First-principles data

## Ta at the Ir(111)/TiN(111) coincidence interface with Ti-terminated TiN, energetically preferred site, 1.02 nm² of interface per solute atom, 16:13 surface cells matched at 13.9°, mismatch strain of 0.8% and 0.8% taken up by TiN
r2SCAN meta-GGA results
remark: an idealized interface, with no sites tried inside the TiN
shortest Ta-Ir distance from the solute: 2.70 angstrom
net Bader charge of the Ta solute: 1.75 e
μ_Hirshfeld(Ta solute): 0.00 μ_B
Voronoi cell volume of the Ta solute: 14.4 Å³